Computed values

With rMS-RPBEl, we obtain for orthorhombic Hf-Ti-Tl-Al compound HfTiTl₄Al₆ (Amm2) an electronic density of states near the Fermi level (within about 0.4 eV) of 0.467 states/eV per atom.

Calculations on orthorhombic HfZr₂CoNi₂Al₃ (Amm2) ((001) biaxial strain, ε = +1%) with GGA-PBEsol yield a mean atomic volume of 15.5 A^3/atom.

With r2SCAN meta-GGA, we obtain for rhombohedral nickel sodium manganese oxide NiNa₂Mn₂O₆ (R3) a maximum site-projected spin moment of 2.831 μ_B.

Calculations on tetragonal Ni-Au-Ag compound NiAuAg₄ (P4/mmm) with PET-OMat-S (machine-learned potential) (remark: without LO-TO splitting) yield a highest-frequency Γ mode without LO–TO splitting of 213 cm⁻¹.

With TM, we obtain for Ru3Ni2Cu (P3m1) an electronic density of states near the Fermi level (within about 0.2 eV) of 1.049 states/eV per atom.

With PET-OMat-S+D3(BJ) (machine-learned potential), we obtain for Ba2BiTaO6 (C2/m) (-3% uniaxial strain along [010]) an energy difference ΔE with respect to the unstrained lattice of 6.745 meV/atom and a σ (uniaxial, tension positive) of -4.577 GPa.

With DFT-LDA, we obtain for triclinic Ag₄TeSeS₆ (P1) (remark: doubtful: it includes the strain energy of another functional's geometry) a formation enthalpy of -0.03 eV/atom.

With GGA-PBEsol, we obtain for orthorhombic CuAlSe₂ (copper aluminum diselenide) (Pmn2₁) a bulk modulus B of 67 GPa. Measurements on CuAlSe2 (chalcopyrite, I-42d) find a bulk modulus of 84 GPa.

Calculations on tetragonal RbKMgSnTe₄ (P4₂22) with MACE-MPA-0 (machine-learned potential) yield a G_VRH of 8.04 GPa, a Hill-averaged Young's modulus of 21.00 GPa, a highest Γ-point phonon frequency of the simulation cell of 216.4 cm⁻¹, a relative energy E_rel (reference: I222 ordering) of 67.74 meV/atom, a VRH Poisson's ratio of 0.307 and a longitudinal acoustic velocity (polycrystalline average) of 2.538 km s⁻¹.

Calculations on triclinic BaSc₂S₄O₁₂ (P1̄) (at the lattice parameters of BaSc₂Se₄O₁₂) with HSE06 hybrid DFT yield a calculated band gap Eg of 5.13 eV.

Calculations on CsKInBi (R3m) (at 0.5 GPa) with LAK yield an electron band mass of 0.55 m_0.

With r²SCAN+D3(BJ)-ATM, we obtain for monoclinic C₂Cl₃N (P2₁/c) (P = 1.5 GPa) an electron band mass of 1.46 m_0.